Computed values

| crystal | case | functional | remark | result |
|---|---|---|---|---|
| the reaction CHCOH* → CCOH* + H* on Ir(211) | - | harmonic transition-state theory on optB88-vdW//rev-vdW-DF2 | the same calculation in rev-vdW-DF2 missed its lab check on barriers | log10 of the forward rate constant in s⁻¹ at 200 °C 7.2; log10 of the forward rate constant in s⁻¹ at 300 °C 8.3; log10 of the forward rate constant in s⁻¹ at 400 °C 9.1; log10 of the backward rate constant in site⁻¹ s⁻¹ at 300 °C and unit coverages 5.8; log10 of the reactive sticking coefficient at 300 °C 0.0 |
| the reaction Ru(PhEt)(chd)* → Ru(chd)* + PhEt* on Ru(10-11) | PhEt: ethylbenzene, chd: 1,3-cyclohexadiene | harmonic transition-state theory on r2SCAN+rVV10//rev-vdW-DF2 | the same calculation in rev-vdW-DF2 missed its lab check on barriers; the path may rise further; only an estimate, as no saddle converged | log10 of the forward rate constant in s⁻¹ at 200 °C 4.9; log10 of the forward rate constant in s⁻¹ at 300 °C 6.3; log10 of the forward rate constant in s⁻¹ at 400 °C 7.3; log10 of the backward rate constant in site⁻¹ s⁻¹ at 300 °C and unit coverages -24.6; log10 of the reactive sticking coefficient at 300 °C 0.0 |
| reaction MoHCp2* → MoH(Cp)* + (Cp)* on Mo(111) | - | harmonic transition-state theory on RPBE//rev-vdW-DF2 | the barrier may be too low, as DFT didn't follow the whole path; the barrier may be far too high, as the path may not begin at the reactant's lowest pose | log10 of the forward rate constant in s⁻¹ at 200 °C 3.5; log10 of the forward rate constant in s⁻¹ at 300 °C 5.0; log10 of the forward rate constant in s⁻¹ at 400 °C 6.1; log10 of the backward rate constant in site⁻¹ s⁻¹ at 300 °C and unit coverages -4.4 |
| dissociation step *CNC(CH₂)NC → *CH₂CNC + *CN on the (111) facet of Rh | - | harmonic transition-state theory on optB88-vdW//rev-vdW-DF2 | the same calculation in rev-vdW-DF2 missed its lab check on barriers | log10 of the forward rate constant in s⁻¹ at 200 °C -0.8; log10 of the forward rate constant in s⁻¹ at 300 °C 1.6; log10 of the forward rate constant in s⁻¹ at 400 °C 3.2; log10 of the backward rate constant in site⁻¹ s⁻¹ at 300 °C and unit coverages 6.3 |